Simulation summary

PET-MAD-S 1.6 (machine-learned potential) gives Zn4SSeTe2 in I-42m a softest optical mode frequency at q = 0 (negative if unstable) of 71.38 cm⁻¹, a direction-averaged lattice contribution to the thermal conductivity at 300 K of 12.66 W/m·K, a phonon thermal conductivity κ_ph in the plane normal to c at 300 K of 13.20 W/m·K, a κ_L,c(300 K) of 11.57 W/m·K and a mean κ_lat of the monoisotopic crystal at T = 300 K of 13.23 W/m·K.
r2SCAN gives Ba2PbSnO6 in C2/m a softest optical mode frequency at q = 0 (negative if unstable) of 39.91 cm⁻¹.
PET-OMat-S (machine-learned potential) gives Mg2Si2P3Bi in C2 (remark: without LO-TO splitting) a highest optical phonon frequency at Γ of 448 cm⁻¹.
r2SCAN predicts that CaYPd4Zn2 in P-6m2 has a formation energy of -0.7 eV per atom.
r2SCAN predicts that MgPd2Ga in Fm-3m has an electronic density of states near the Fermi level (within about 0.2 eV) of 0.376 states/eV per atom, an average v_F of 9.075 10⁵ m/s, a Hill-averaged shear modulus G_H of 32.68 GPa, an isotropic Young's modulus in the Voigt–Reuss–Hill (VRH) scheme of 90.83 GPa, a C11 of 149.3 GPa and a C12 of 131.4 GPa.
PBEsol predicts that HfZn2O4 in Fd-3m has a Hill-averaged shear modulus G_H of 47.44 GPa, an isotropic Young's modulus in the Voigt–Reuss–Hill (VRH) scheme of 130.3 GPa, a C11 of 208.1 GPa, a C12 of 154.3 GPa and a C44 of 69.36 GPa.
PBEsol predicts that Ta5Fe in Cmmm (remark: without LO-TO splitting) has a highest optical phonon frequency at Γ of 196 cm⁻¹.
PBEsol gives KCuAl2Se4 in I-4 a C13 of 40.61 GPa, a C33 of 32.07 GPa, a C44 of 10.37 GPa, a Poisson's ratio from the Hill-averaged bulk and shear moduli of 0.423, a longitudinal sound speed in the polycrystalline material of 3.431 km s⁻¹ and a speed of sound (shear waves, polycrystal) of 1.250 km s⁻¹.
r2SCAN gives W3MoAl2C2 in P3m1 an atomic volume of 13 Å³/atom.
optB88-vdW predicts that CoPdHfSi2 in I-4m2 has a formation energy of -0.6 eV per atom.
HSE06 predicts that Al3Zn2Mg in Cmmm (using the MgZn2Ga3 cell parameters) has an electronic density of states near the Fermi level (within about 0.2 eV) of 0.319 states/eV per atom.
HSE06+D3(BJ) predicts that α-TiNBr in Pmmn has a theoretical E_gap of 1.6 eV.